scalar-relativistic Hartree-Fock gives a pair of neutral Ne and Sr atoms in vacuum (lowest electronic state found, relative to the separate atoms) (remark: not checked against measurements) an interatomic potential energy U(r) at r = 3 Å of 0.239 eV, an interatomic potential energy U(r) at r = 3.25 Å of 0.169 eV and an interatomic potential energy U(r) at r = 3.5 Å of 0.116 eV. HSE06 (relaxed in HSE06) gives a-InGaZnO4 with interstitial O (at a site where it rests at charge 0 as a peroxide ion, with O bonded to Ga at 1.85 Å, In at 2.28 Å, In at 2.29 Å, and O bonded to Zn at 1.96 Å, In at 2.22 Å, Fermi level at the conduction band minimum, against ½O2) (remark: a learned potential made the glass; not checked against measurements, and a related check on crystals missed; one site in one model) a defect formation energy E^f[X^q] for q = 0 of 1.25 eV, a defect formation energy E^f[X^q] for q = -1 of 0.62 eV and a defect formation energy E^f[X^q] for q = -2 of -0.81 eV. r2SCAN+rVV10 gives Co_2 on H-terminated Si(100)-(2×1), one H per dimer atom (lowest form found, including any reaction with the surface) (remark: an atom lies within the surface; it reacts with the surface, and a lower structure may well be missing) a shortest Co-Co distance in the cluster of 2.30 Å, a shortest adsorbate–Si(surface) distance of 2.28 Å, a Bader charge transfer from the cluster to the support (positive when the cluster loses electrons) of -0.32 e, a net Hirshfeld spin moment of the cluster of 2.0 Bohr magnetons and a cluster–support adhesion energy, E_adh (gas-phase cluster fixed in the adsorbed geometry as reference, positive for binding) of 5.09 eV. harmonic transition-state theory on RPBE//rev-vdW-DF2 predicts that the reaction Cu(cod)* → Cu* + cod* on Al-terminated θ-CuAl2(001) (cod: 1,5-cyclooctadiene) (remark: the surface itself rearranges; the saddle has no imaginary mode on a rigid slab) has a log10 of the reverse rate constant in s⁻¹ at 300 °C, per site at unit coverages of 6.1. HSE06 on r2SCAN geometries gives an O atom (bonded to 2 In, 1 Ga and 1 Zn at 1.98 to 2.29 Å) in amorphous mixed oxide of indium, gallium and zinc in the atomic proportions 5:1:3 (defect-free, quenched sample 3) (remark: such values missed their lab check; a learned potential made the glass) a ¹⁷O quadrupolar coupling constant C_Q of 2.73 MHz. r2SCAN on r2SCAN+rVV10 geometries gives an N atom (in H5N2, which has no bond to the surface; bonded to 3 H and N; donating 2 H bonds to O) of reacted N2H4 (turned into H5N2 (with H from the slab, with no bond to the surface)) on O-terminated TiN(111) (1 ML of O on the sites of the next N layer, with H on one third of the O atoms) (coverage 1.08 per nm²) (remark: an idealized termination; other products may be lower; a charge-transfer final state, so the main line may lie higher) a N Bader charge (core-hole state, incl. hole charge) of -1.08 e and an extra electrons in the adsorbate's Bader volumes with the core hole relative to the ground state (overestimate of charge transfer) of 0.67. r²SCAN predicts that interstitial O in amorphous In-Ga-Zn oxide (In:Ga:Zn = 3:2:1) (at a site where it rests at charge 0 as a peroxide ion, with O bonded to Ga at 1.91 Å, In at 2.16 Å, and O bonded to Zn at 1.98 Å, Ga at 2.01 Å) (remark: a learned potential made the glass; not checked against measurements, and a related check on crystals missed; one site in one model) has an ε(0/-2) − Ev of 0.61 eV. one-shot HSE06 on r2SCAN+rVV10 orbitals and geometries gives a substrate-free ZrO2 film 6 cation layers thick, cut parallel to the (-111) plane of the monoclinic P21/c crystal (bare, doped with 1 Sr for Zr and 1 O vacancy per 44 Å² cell, dopants in the outermost cation layer) (remark: the same calculation in r2SCAN+rVV10 missed its lab check) a segregation energy from the film's middle (negative if favorable) of -2.390 eV per Sr. HSE06-D3//r2SCAN+rVV10 predicts that acetic acid adsorbed on bare monoclinic HfO2(-111) (coverage 0.76 per nm², reacted: split into C2H3O2 (on Hf) and H (on O), 1 O-H bond opened) (remark: other products may be lower) has an energy of reactive adsorption from the gas phase, negative for exothermic adsorption of -2.88 eV. HSE06-D3(BJ) on r2SCAN+rVV10 geometries predicts that an antiparallel bilayer of SnSe2 on GaSe sliding from AbbA BaC to AbbA CbA stacking (sites lettered from the bottom, anions in capitals, strained to a common lattice) (remark: not checked against measurements) has a Δ(V_vac,top − V_vac,bottom) of 11.9 mV and a switchable P_2D (half the absolute change in vertical dipole per area) of 0.053 pC/m. ωB97M-V//ωB97X-D3(BJ) predicts that the gas-phase ion-pair formation e⁻ + NEtMe2 → (CH3)2NCHCH3⁺ + H⁻ + e⁻ (parent molecule: ethyldimethylamine) (remark: not checked against measurements) has a thermochemical onset at 0 K of 8.17 eV. ωB97M-V/SMD//B3LYP-D4 predicts that the aqueous cleavage of the Ge-Ge bond of Ge(GeH3)(OH)2-GeH3 (a cluster model of germanium) by water (helped by ethylenediamine) (3 further explicit waters, etchant at 1 mol/L, associative path) (remark: this method missed its lab check) has an electronic energy of the exit-channel complex relative to the separated-reactant asymptote of -48.1 kJ mol⁻¹. r2SCAN+rVV10//rev-vdW-DF2 gives the reaction Al(C2H5)3* → Al(C2H5)2* + C2H5* on Al/Ni-terminated NiAl(110) precovered with 4.3 CO per nm² (0.94 nm² cell) (remark: the same calculation in rev-vdW-DF2 missed its lab check on clean surfaces' barriers; it may split as it lands) a forward barrier Ea,fwd, referenced to the adsorbed reactant of 0.16 eV. RPBE ΔSCF on r2SCAN+rVV10 geometries gives a P atom (bonded to 3 Rh of the surface) of reacted PCl3 (split into P (on Rh) and 3 × Cl (on Rh)) on bare Rh(111) (coverage 1.01 per nm²) (remark: its lab check passed, but had no case like this; other products may be lower) a P 2p3/2 binding energy (referenced to the Fermi level, calibrated to one measured line) of 128.59 eV. HSE06 on r2SCAN geometries gives a Ga atom (bonded to 4 O; 3.33 Å from the defect) at interstitial H (charge -1; as a hydroxyl; nearest metals Zn at 2.5 Å, Zn at 2.6 Å, Zn at 2.7 Å, Zn at 3.0 Å and Zn at 3.0 Å) in amorphous Ga-Zn-O with Ga:Zn = 1:5 (remark: such values missed their lab check; a learned potential made the glass; it may ionize in a larger cell; metals trap two of the electrons, and in HSE06 such forms are almost never as stable as charge +1) a ⁷¹Ga quadrupolar coupling constant C_Q of 14.1 MHz. rev-vdW-DF2 predicts that the reaction CF3CHO* → CF3CO* + H* on Ru(0001) has a C-H separation at the saddle point for the dissociating bond of 1.50 Å, a modulus of the imaginary harmonic frequency of the transition structure on a rigid slab of 592 cm-1, a net QTAIM charge on the adsorbate in the transition state of -0.74 e and a zero-point vibrational energy correction to the forward reaction barrier of -0.15 eV.